Computed values

[r²SCAN+rVV10] clean W(110), surface W atom (bonded to 10 W, and to N of the adsorbate; 0.1 Å above the adsorbate-free surface's top heavy atom; one of 2 alike) beside the adsorbed product of the step SiMe3* → SiMe2* + Me* (earlier: SiMe3(NMe2) dissociates at its bond to NMe2), 0.88 nm⁻² coverage (remark: the product may have lower forms): smallest bond length d(W–W) = 2.68 angstrom, largest bonded W–W distance = 3.25 angstrom, W–N bond length to the adsorbate = 2.21 angstrom